Simulation summary

amorphous InGaZnO4 (cooled at 270 K/ps), In atom (bonded to 6 O; 3.65 Å from the defect) at an O vacancy (charge 0; the missing O was bonded to 2 In and 1 Ga; nearest metals In at 1.7 Å, In at 2.1 Å, Ga at 2.4 Å, Ga at 3.1 Å and Ga at 3.4 Å)
functional: LAK on r²SCAN geometries
remark: such values missed their lab check, which had only other elements; a learned potential made the glass; the structure isn't a minimum in HSE06
C_Q(¹¹⁵In): -178 MHz

In-Ga-Zn oxide (amorphous, 5:1:6 metal atomic ratio), In atom (bonded to 5 O; 3.29 Å from the defect) at an O vacancy holding one H (charge +1; as H on metal; the missing O was bonded to 3 In; nearest metals In at 2.1 Å, In at 2.3 Å, In at 2.6 Å, In at 2.9 Å and In at 3.3 Å)
functional: LAK on r²SCAN geometries
remark: such values missed their lab check, which had only other elements; a learned potential made the glass
C_Q(¹¹⁵In): -121 MHz

In-Ga-Zn oxide (amorphous, 4:1:1 metal atomic ratio), In atom (bonded to 5 O; 3.27 Å from the defect) at an O vacancy holding two H (charge 0; as two H on metals; the missing O was bonded to 4 In; nearest metals In at 2.2 Å, In at 2.2 Å, In at 2.2 Å, In at 2.3 Å and In at 3.7 Å)
functional: r2SCAN meta-GGA
remark: such values missed their lab check, which had only other elements; a learned potential made the glass; includes a lasting rearrangement of the glass
C_Q(¹¹⁵In): 223 MHz
EFG tensor asymmetry: 0.31

In-Ga-Zn oxide (amorphous, 10:1:1 metal atomic ratio), In atom (bonded to 6 O at 2.15 to 2.26 Å), defect-free, melt-quenched sample 1
functional: r2SCAN meta-GGA
remark: such values missed their lab check, which had only other elements; a learned potential made the glass; the sign means little, as η is near 1
C_Q(¹¹⁵In): -113 MHz
EFG tensor asymmetry: 0.98

In-Ga-Zn oxide (amorphous, 3:1:2 metal atomic ratio), In atom (bonded to 5 O; to 6 O without the defect; 2.58 Å from the defect) at an O vacancy (charge +2; the missing O was bonded to 1 In and 2 Zn; nearest metals Zn at 2.2 Å, In at 2.6 Å, Zn at 2.9 Å, Zn at 3.2 Å and In at 3.2 Å)
functional: HSE06 on r²SCAN geometries
remark: such values missed their lab check, which had only other elements; a learned potential made the glass; the sign means little, as η is near 1
C_Q(¹¹⁵In): 261 MHz

In2O3 in the amorphous phase, In atom (bonded to 5 O at 2.08 to 2.20 Å), defect-free, melt-quenched sample 1
functional: r2SCAN meta-GGA
remark: such values missed their lab check, which had only other elements; a learned potential made the glass
C_Q(¹¹⁵In): 114 MHz
EFG tensor asymmetry: 0.28